Simulation summary

compound; symmetry; functional; IPA birefringence Δn(0) in the static limit; index of refraction n(λ → ∞) at the independent-particle level; experimental value
K₂₂Si₁₀O₂₁; P1; r2SCAN with independent particles and HSE06's gap, at long wavelengths; 0.047; 1.83; -
SiClF₂; P2₁/c; r2SCAN+rVV10 with independent particles and HSE06's gap, at long wavelengths; 0.073; 1.63; -
Hg₃Ge₃Si₅O₁₇; P1; r2SCAN with independent particles and HSE06's gap, at long wavelengths; 0.359; 1.87; -
strontium zincate; Pnma; r2SCAN with independent particles and HSE06's gap, at long wavelengths; 0.040; 1.90; -
InSnCl₃; Cmc2₁; r2SCAN+rVV10 with independent particles and HSE06's gap, at long wavelengths; 0.034; 2.24; -
bismuth thiochloride; Pnma; r2SCAN+rVV10 with independent particles and r2SCAN+rVV10's gap, at long wavelengths; 0.105; 2.75; -
Ba₃SnO₃Te; P6₃mc; r2SCAN with independent particles and HSE06's gap, at long wavelengths; 0.028; 2.18; -
bismuth selenide bromide; Pmn2₁; r2SCAN+rVV10 with independent particles and r2SCAN+rVV10's gap, at long wavelengths; 0.303; 3.14; -
Zn₃In₂Se₆; R3; r2SCAN+rVV10 with independent particles and HSE06's gap, at long wavelengths; 0.012; 2.56; -
CsCuCdI₆; P2; r2SCAN+rVV10 with independent particles and HSE06's gap, at long wavelengths; 1.392; 2.49; -
CdGeO3 ilmenite; R-3; r2SCAN with independent particles and HSE06's gap, at long wavelengths; 0.013; 1.97; -
germanium disulphide; Ibam; r2SCAN+rVV10 with independent particles and HSE06's gap, at long wavelengths; 0.284; 2.20; GeS2 (amorphous): refractive index = 2.1635 (at 532 nm)
disodium acetylide; I4₁/acd; r2SCAN with independent particles and HSE06's gap, at long wavelengths; 0.107; 1.63; -
AlPSe₄; I222; r2SCAN+rVV10 with independent particles and HSE06's gap, at long wavelengths; 0.218; 2.32; -
K3Nb3O6(BO3)2; P31m; r2SCAN with independent particles and HSE06's gap, at long wavelengths; 0.004; 1.97; -
Ca₃Sn₁₂(BO₃)₁₀; P1̄; r2SCAN with independent particles and HSE06's gap, at long wavelengths; 0.095; 1.91; -
NaSnI3; R3c; r2SCAN+rVV10 with independent particles and HSE06's gap, at long wavelengths; 0.029; 2.41; -
KCa₄Ta₃S₁₂; I4̄2d; r2SCAN with independent particles and HSE06's gap, at long wavelengths; 0.048; 2.21; -
(BrCl)2(BrF3); P1; r2SCAN+rVV10 with independent particles and HSE06's gap, at long wavelengths; 0.808; 1.98; -
SrTiCl₆; P1; r2SCAN+rVV10 with independent particles and HSE06's gap, at long wavelengths; 0.058; 1.95; -
iodine(III) chloride; P1̄; r2SCAN+rVV10 with independent particles and HSE06's gap, at long wavelengths; 0.841; 2.22; -
Hg2Sb4O5Br4; P21/c; r2SCAN with independent particles and HSE06's gap, at long wavelengths; 0.209; 2.14; -
monoclinic lanthanum disulphide; -; r2SCAN+rVV10 with independent particles and HSE06's gap, at long wavelengths; 0.295; 2.74; -
Sn₂WO₅; C2/m; r2SCAN with independent particles and HSE06's gap, at long wavelengths; 0.132; 2.17; -